Ti8C3P2N3 (space group P-3m1, trigonal), S_P, 25% S / MS-PBEl / DOS within ~0.4 eV of EF: 0.301 states/eV per atom
V2CoNiSi2 (space group P-4m2, tetragonal), v_Co[0], 24-atom cell / PBEsol / DOS within ~0.4 eV of EF: 0.858 states/eV per atom / largest on-site spin moment: 0.000 Bohr magnetons
Pd8InGa2 (space group Immm, orthorhombic), Zn_Pd (next to 2 Ga, 2 In and 7 Pd), 1 in 24 / PBEsol / DOS within ~0.4 eV of EF: 0.375 states/eV per atom
Ga2AlN2P (space group P3m1), neutral Ga vacancy (next to 1 N), 24-atom cell / HSE06 / DOS within ~0.4 eV of EF: 0.103 states/eV per atom
ordered W0.5Mo0.5Ge0.5Si1.5 (space group Cmcm, orthorhombic) / HSE06 / DOS within ~0.4 eV of EF: 0.070 states/eV per atom
NiAg2CuO4 (space group P2/m, monoclinic), Pt_Ni, 1 in 4 / HSE06 / DOS within ~0.4 eV of EF: 0.006 states/eV per atom / total magnetic moment per cell: 4 Bohr magnetons / largest on-site spin moment: 0.745 Bohr magnetons
HfZrV4 (space group F-43m), neutral V vacancy, 24-atom cell / HSE06 / DOS within ~0.4 eV of EF: 1.333 states/eV per atom
Ta2Si (space group Pnma, orthorhombic) / revTPSS / DOS within ~0.4 eV of EF: 0.359 states/eV per atom